Computed values

r²SCAN run on interstitial H at the Σ5 (210)[001] symmetric tilt grain boundary in fcc Cu, one H atom per 0.14 nm² of boundary, pulled along its normal at 0 K with the lateral lattice held, 30-site bicrystal 3.6 Å across at its narrowest with boundaries 12 Å apart, strain counted from the clean bicrystal's length finished: distance between the Cu-H neighbours that the load stretches most (at the highest stress) = 2.54 Å, radius of the largest empty sphere at the stress maximum, to the nearest atomic centre = 2.3 Å, largest in-plane relative displacement of adjacent atoms at the maximum stress = 0.3 Å